Computed values

[r2SCAN+rVV10] H-covered Si(111), reaction SnCl4(g) + H* → SnCl3* + HCl(g) (exchange with a surface group; the two bonds swap partners) at a surface Si atom, 1.15 nm² cell (remark: other bonds change too): ΔZPE (adsorbed reactants → transition state) = -0.10 eV, ZPE contribution to the barrier height measured from the separated reactants = -0.09 eV, reaction zero-point energy change ΔZPE (infinitely separated reactants to infinitely separated products) = -0.04 eV
[r2SCAN+rVV10] amorphous SiO2 with 4.1 OH per nm², etch step (*O)3Si(OH) + FNO(g) → (*O)3SiF + OH(NO)(g) (FNO replacing OH), at a site where one Si atom starts bonded to O at 1.59, O at 1.61, O at 1.64, O at 1.65 Å, 1.45 nm² cell (remark: one patch of a glass that a learned potential made; one site of one small amorphous model; the saddle may be that of another motion; the surface is metastable, as it has a lower form): ΔZPE of activation from the adsorbed state = 0.02 eV, ZPE correction to ETS (referenced to separated reactants) = 0.06 eV